compound	case	functional	remark	O 1s BE shift (initial state only) vs. mean O BE of the defect-free film [eV]	initial-state O 1s core-level shift (CLS) from the same atom's binding energy in the pristine structure [eV]
amorphous InGaZnO₄	O atom (bonded to 2 In, 1 Ga and 1 Zn; 2.74 Å from the defect) at an O vacancy (charge +2; the missing O was bonded to 2 In and 2 Ga; nearest metals In at 2.2 Å, Ga at 2.3 Å, Ga at 2.4 Å, In at 2.7 Å and Ga at 3.3 Å)	DFT (r2SCAN)	not checked against measurements; a learned potential made the glass; without the cell's charged background, about 0.2 eV higher per unit of positive charge; with the core hole its sign may differ	0.95	0.43